With ωB97M-V//ωB97X-D3(BJ), we obtain for the gas-phase dissociation Fe(C4H6)(CO)2⁺ → Fe(CO)2 + 1,3-C4H6⁺ (ligand: butadiene) (remark: not checked against measurements; a ground state's spin is unsure) a dissociation energy (T = 0 K) of 3.99 eV.
Calculations on the gas-phase dissociation SbH2(SMe)⁺ → SbH2⁺ + SMe with ωB97M-V//ωB97X-D3(BJ) (remark: not checked against measurements) yield a dissociation energy (T = 0 K) of 2.43 eV.
With ωB97M-V//ωB97X-D3(BJ), we obtain for the gas-phase dissociation ReO2(NMe2)⁻ → ReO2 + NMe2⁻ (remark: not checked against measurements) a dissociation energy (T = 0 K) of 5.39 eV.
With ωB97M-V//ωB97X-D3(BJ), we obtain for the gas-phase dissociation InMeI⁺ → InMe + I⁺ (remark: not checked against measurements) a dissociation energy (T = 0 K) of 5.25 eV.
With ωB97M-V//ωB97X-D3(BJ), we obtain for the gas-phase dissociation Hf(NMe2)2(NEtMe)⁻ → Hf(NMe2)2 + NEtMe⁻ (remark: not checked against measurements; more diffuse functions might bind the anion more) a dissociation energy (T = 0 K) of 3.17 eV.
Calculations on Br⁻ formation from gas-phase SnBr⁻ by Sn atom loss with ωB97M-V//ωB97X-D3(BJ) (remark: not checked against measurements; an atom's spin-orbit lowering may be too small) yield a dissociation energy (T = 0 K) of 1.42 eV.
With ωB97M-V//ωB97X-D3(BJ), we obtain for the gas-phase dissociation InBr3(thf)⁺ → InBr2(thf)⁺ + Br (thf: tetrahydrofuran) (remark: not checked against measurements) a dissociation energy (T = 0 K) of 0.70 eV.
Calculations on the gas-phase reaction GaF₂I⁻ → GaFI + F⁻ with ωB97M-V//ωB97X-D3(BJ) (remark: not checked against measurements) yield a dissociation energy (T = 0 K) of 3.65 eV.
With ωB97M-V//ωB97X-D3(BJ), we obtain for the gas-phase dissociation ZrCp2Cl2⁺ → ZrCp2Cl⁺ + Cl (remark: not checked against measurements) a dissociation energy (T = 0 K) of 2.01 eV.
Calculations on the gas-phase dissociation C3F6⁻ → CF3CCF2 + F⁻ (parent molecule: hexafluoropropene) with ωB97M-V//ωB97X-D3(BJ) (remark: not checked against measurements) yield a dissociation energy (T = 0 K) of 2.12 eV.
With ωB97M-V//ωB97X-D3(BJ), we obtain for the gas-phase dissociation PH(tBu)⁻ → P(tBu)⁻ + H (remark: not checked against measurements) a dissociation energy (T = 0 K) of 3.51 eV.
Calculations on the gas-phase dissociation CoF2(NH2)⁻ → CoF(NH2) + F⁻ with ωB97M-V//ωB97X-D3(BJ) (remark: not checked against measurements; a structure keeps a stray imaginary mode) yield a dissociation energy (T = 0 K) of 2.92 eV.
With ωB97M-V//ωB97X-D3(BJ), we obtain for the NiPr₂⁻ + ZnH fragmentation channel of gas-phase ZnH(NiPr₂)⁻ (remark: not checked against measurements; the ion is at best metastable) a dissociation energy (T = 0 K) of 1.98 eV.
Calculations on the gas-phase dissociation In(MeCp)Me2⁻ (rearranged) → InMe2 + MeCp⁻ with ωB97M-V//ωB97X-D3(BJ) (remark: not checked against measurements) yield a dissociation energy (T = 0 K) of 1.42 eV.
With ωB97M-V//ωB97X-D3(BJ), we obtain for the gas-phase dissociation SiH2(nPr)⁺ → SiH(nPr)⁺ + H (remark: not checked against measurements) a dissociation energy (T = 0 K) of 3.82 eV.
Calculations on the gas-phase dissociation CoHF⁻ → CoF⁻ + H with ωB97M-V//ωB97X-D3(BJ) (remark: not checked against measurements) yield a dissociation energy (T = 0 K) of 3.11 eV.